First-principles data

| compound | space group | system | functional | remark | result | observed |
|---|---|---|---|---|---|---|
| CsRb5Te3 | Pnma | - | HSEsol | - | formation energy -1.09 eV per atom | - |
| Ag3VO4 | Pmn21 | - | DD-r2SCANH with spin-orbit coupling | - | excess of the least direct gap over the band gap by DD-r2SCANH 0.00 eV | - |
| Ga3Al10O17 | C2/m | - | DFT (r2SCAN) | - | magnetic moment 0.00 μB per atom | - |
| Ga2Sb2S | P-6m2 | - | rev-vdW-DF2 | - | formation energy -0.05 eV per atom | - |
| La2WO5(O2) | P3 | - | r2SCAN+rVV10 | - | volume 13.0 Å³ per atom | - |
| Co4Pd12S7 | I-43m | (100) facet | DFT (r2SCAN) | - | work function 4.69 eV | - |
| TiCrB4 | P6/mmm | spin-unpolarized | DFT (r2SCAN) | - | formation energy -0.66 eV per atom | - |
| InSe | I41/a | (301) facet | r2SCAN+rVV10 | - | surface energy 0.25 J/m² | - |
| CsNdHgPo3 | Cmcm | (010) facet | r2SCAN+rVV10 | 4f levels left out | ionization energy 2.87 eV | - |
| ZrAsSe | Immm | (001) surface | r2SCAN+D4 | - | work function 5.01 eV | - |
| NiScSe | Immm | - | r2SCAN+rVV10 | - | volume 18.7 Å³ per atom | - |
| Mn2Rh12P7 | P-6 | - | DFT (r2SCAN) | - | largest atomic moment 4.33 μB; magnetisation 0.39 T; size of the spin polarisation at Fermi level 31 %; lead of parallel spins over the best other order 7 meV per magnetic atom | - |
| Sr2TiVN4 | P4/nmm | - | DFT (r2SCAN) | - | largest atomic moment 0.63 μB; magnetisation 0.00 T; size of the spin polarisation at Fermi level 0.00 %; lead of parallel spins over the best other order -16 meV per magnetic atom | - |
| AlSnAsO4 | R3m | - | r2SCAN+rVV10 | - | computed band gap 3.09 eV | - |
| Nb2MnPd | I4/mmm | - | DFT (r2SCAN) | - | computed band gap 0.00 eV | - |
| Ta2O5 | I41/amd | no spin | DFT (r2SCAN) | - | formation energy -3.09 eV per atom | Ta2O5 (phase not stated): formation enthalpy -2090 kJ/mol (298 K) |
| Sc4Ni2In3Si | Cmmm | - | DFT (r2SCAN) | - | formation energy -0.61 eV per atom | - |
| Sr3PtTe4 | C2/m | - | r2SCAN+rVV10 | - | formation energy -1.58 eV per atom | - |
| CaPtGa2O5 | P1 | - | DFT (r2SCAN) | - | volume 12.5 Å³ per atom | - |
| V3Se5 | C2/c | - | r2SCAN+rVV10 | - | density 5.65 g/cm³ | - |
| K4CaCr3F12 | R-3 | - | hybrid DFT (HSE06) | - | computed least direct gap 3.23 eV | - |
| SrLaFe2HO5 | P4/mmm | - | r2SCAN+U | - | computed least direct gap 2.56 eV; computed band gap with spin-orbit coupling 2.45 eV | - |
| Ni4AlAs3 | P-6m2 | - | r2SCAN+DMFT at 600 K with a fixed double counting, paramagnetic | - | paramagnet's gap by DMFT 0.0 eV; mass enhancement by DMFT 1.21; electronic heat capacity coefficient γ by DMFT, per formula unit 10.9 mJ/(mol K²); largest instantaneous local moment along one axis by DMFT 1.02 μB; paramagnet's largest lasting local moment along one axis by DMFT 0.06 μB | - |
| PdAgGa2 | C2/m | - | DFT (r2SCAN) | - | density 8.76 g/cm³; energy above competing phases 32 meV/atom; cohesive energy 3.47 eV/atom; states at Fermi level 0.31 per eV per atom | - |
| CO2 | Ima2 | - | hybrid DFT (HSE06) | - | computed least direct gap 6.16 eV | - |
| Al(AsF6)F2 | P-1 | - | diffusion Monte Carlo on cohesion (with LDA's fixed nodes) | - | cohesive energy by diffusion Monte Carlo 4.25 eV per atom | - |
| GdBi3O6 | P-42m | - | r2SCAN+rVV10 | - | formation energy -1.96 eV per atom | - |
| Nb6CrGa3N2 | R32 | - | DFT (r2SCAN) | - | density 8.17 g/cm³; cohesive energy 5.72 eV/atom; states at Fermi level 0.424 per eV per atom | - |
| Nb2V4InSn | P4/mmm | (112) facet | DFT (r2SCAN) | - | surface energy 1.77 J/m² | - |
| Li22Cu4O13 | C2/m | - | DFT (r2SCAN) | - | density 3.01 g/cm³; energy above competing phases 33 meV/atom | - |
| Cu4Si3 | P-4m2 | - | DFT (r2SCAN) | - | magnetic moment 0.00 μB per atom | - |
| Ni2Cu3Bi3 | C2/m | - | r2SCAN+rVV10 | - | density 10.59 g/cm³; energy above competing phases 43 meV/atom; cohesive energy 3.69 eV/atom; states at Fermi level 0.43 per eV per atom | - |